| Compound | Case | Functional | Remark | Result |
|---|---|---|---|---|
| amorphous InGaZnO4 | In atom (with a share of the trapped electrons; neighbours O at 2.11, 2.11, 2.13 and 2.28 Å; nearest metal In at 3.11 Å; 2.1 Å from the defect) at an O vacancy (charge 0; the missing O was bonded to 2 In, 1 Ga and 1 Zn; nearest metals In at 1.9 Å, Zn at 2.0 Å, Ga at 2.0 Å, In at 2.1 Å and Zn at 3.3 Å) | HSE06 ΔSCF on r2SCAN geometries | not checked against measurements; a learned potential made the glass | In 3d BE shift vs. mean In BE of the defect-free film -0.20 eV |
| amorphous mixed oxide of indium, gallium and zinc in the atomic proportions 2:1:1 | In atom (with a share of the trapped electrons; neighbours O at 2.08, 2.11, 2.21 and 2.27 Å; nearest metal In at 3.03 Å; 2.26 Å from the defect) at an O vacancy holding one H (charge -1; as H on metal; the missing O was bonded to 2 In and 1 Ga; nearest metals In at 1.9 Å, Ga at 2.1 Å, In at 2.3 Å, Zn at 2.7 Å and Zn at 3.2 Å) | HSE06 ΔSCF on r2SCAN geometries | not checked against measurements; a learned potential made the glass; it may ionize in a larger cell; metals trap two of the electrons, and in HSE06 such forms are almost never as stable as charge +1; without the cell's charged background, about 0.2 eV higher per unit of positive charge | In 3d BE shift vs. mean In BE of the defect-free film -0.67 eV |
| CuAu-type In0.5Ga0.5As | H_i defect, In and Ga in alternate (001) planes (the real alloy is mostly random), charge +1, atom: In with 4 As at 2.61 to 2.65 Å, 4.2 Å from the defect | HSE06 ΔSCF on r2SCAN geometries | such values missed their lab check, which had only other elements; one k-point can split like atoms by about 0.3 eV | ΔBE(In 3d) vs. defect-free bulk 0.26 eV |
| amorphous InGaZnO4 with an amorphous Al2O3 overlayer | In atom (bonded to 4 O at 2.08 to 2.16 Å and 1 F at 2.30 Å; bonded to the added F; 0.6 Å into the amorphous Al2O3 from the interface) at an O vacancy with added F (charge +1; 2.3 Å into the amorphous Al2O3 from the interface) in a stack | HSE06 ΔSCF | atoms' shifts narrowly missed their lab check; one small model of the interface; the band offset between the layers probably has the wrong sign | In 3d XPS peak shift toward higher binding energy from the average position inside the amorphous InGaZnO4 before the defect is introduced 0.55 eV |
| amorphous In-Ga-Zn oxide (In:Ga:Zn = 2:1:2) | In atom (with a share of the trapped electrons; neighbours O at 2.02, 2.11, 2.12 and 2.19 Å; nearest metal Zn at 2.96 Å; 2.21 Å from the defect) at an O vacancy holding one H (charge -1; as H on metal; the missing O was bonded to 3 In and 1 Ga; nearest metals Ga at 1.6 Å, In at 2.2 Å, In at 2.4 Å, In at 2.5 Å and Ga at 3.4 Å) | LAK ΔSCF on r2SCAN geometries | not checked against measurements; a learned potential made the glass; the structure isn't a minimum in HSE06; it may ionize in a larger cell; metals trap two of the electrons, and in HSE06 such forms are almost never as stable as charge +1; without the cell's charged background, about 0.2 eV higher per unit of positive charge | In 3d BE shift vs. mean In BE of the defect-free film -0.24 eV |
| amorphous In3GaZn2O8 with an amorphous Al2O3 overlayer | In atom (bonded to 4 O at 2.04 to 2.12 Å; 3.6 Å from the defect's centre; 4.9 Å into the amorphous In3GaZn2O8 from the interface) at an O vacancy with added 2 H (charge +3; spin moment 1 μB; 1.9 Å into the amorphous In3GaZn2O8 from the interface) in a stack | r2SCAN ΔSCF on HSE06 geometries | atoms' shifts narrowly missed their lab check; one small model of the interface; the mean of any spin-split line; includes a wider rearrangement of the stack; the passivant doesn't stay bonded at the defect | In 3d core-level shift relative to the same atom in the defect-free structure 1.24 eV |
| c-In2O3 | Na_In defect, charge -2, on the In site with 6 O at 2.18 Å, atom: In with 6 O at 2.12 to 2.28 Å, 3.3 Å from the defect | PBEsol ΔSCF on r2SCAN geometries | such values missed their lab check, which had only other elements | In 3d core-level shift relative to the same site in the perfect crystal -0.81 eV; In 3d BE shift referenced to the mean over In sites in the pristine host -0.80 eV |
| amorphous indium gallium oxide with an atomic In:Ga ratio of 1:1 | In atom (with a share of the trapped electrons; neighbours O at 2.15 and 2.26 Å; nearest metal Ga at 2.87 Å; 3.63 Å from the defect) at an O vacancy holding one H (charge -1; as H on metal; the missing O was bonded to 3 In; nearest metals In at 1.6 Å, In at 2.1 Å, Ga at 3.1 Å, In at 3.5 Å and In at 3.6 Å) | r2SCAN ΔSCF | not checked against measurements; a learned potential made the glass; it may ionize in a larger cell; metals trap two of the electrons, and in HSE06 such forms are almost never as stable as charge +1; without the cell's charged background, about 0.2 eV higher per unit of positive charge | In 3d BE shift vs. mean In BE of the defect-free film -0.79 eV |